We ran PET-MAD (a learned potential) on O_ads on Pt(111) (O2 dose 300 L, dosing temperature 250 K) and found that its ΔE_ads for the last O atoms to adsorb is -0.794 eV and its ⟨E_ads(O)⟩ is -1.48 eV.

We ran the mean of r²SCAN and BEEF-vdW on oxygen adsorbed on a single atomic layer of ruthenium on platinum (111) after a dose of 30 langmuir of O2 at 400 kelvin and found that its ΔE_ads for the last O atoms to adsorb is -2.27 eV and its ⟨E_ads(O)⟩ is -2.67 eV.